DFT results

inverse spinel NiFe2O4 (Imma), (101) surface, on: anion by r2SCAN+U -> adsorption energy of atomic hydrogen on a surface anion -1.97 eV
O6VY3(110) surface (Cmc21), on: anion by r2SCAN+U -> adsorption energy of atomic hydrogen on a surface anion 0.91 eV
alpha-MnO4S(112) surface by r2SCAN+U -> adsorption energy of atomic hydrogen on a surface anion 1.38 eV
Ba4Mn3O12Ti(01-12) surface (R-3m) by r2SCAN -> adsorption energy of atomic hydrogen on a surface anion -1.26 eV
MgO (Fm-3m), (100) surface, on: anion by r2SCAN -> adsorption energy of atomic hydrogen on a surface anion 2.12 eV
orthorhombic CaO3V(120) surface (Pnma), on: anion, u: V 2 by r2SCAN+U with 2 eV on V -> adsorption energy of atomic hydrogen on a surface anion -0.90 eV
La2MoO6(001) surface (I41/acd), on: anion by r2SCAN+U -> adsorption energy of atomic hydrogen on a surface anion 0.18 eV
Fe7O16Si4(100) surface (P21/c), on: anion by r2SCAN+U -> adsorption energy of atomic hydrogen on a surface anion -1.27 eV
As2MgO6(10-12) surface (P-31m), on: anion by r2SCAN -> adsorption energy of atomic hydrogen on a surface anion -0.33 eV
MgO6W2(210) surface (Pmn21) by r2SCAN+U -> adsorption energy of atomic hydrogen on a surface anion -0.39 eV
perovskite CoDyO3(100) surface, on: anion by r2SCAN+U -> adsorption energy of atomic hydrogen on a surface anion -2.10 eV
perovskite HoO3V(121) surface by r2SCAN+U -> adsorption energy of atomic hydrogen on a surface anion -0.20 eV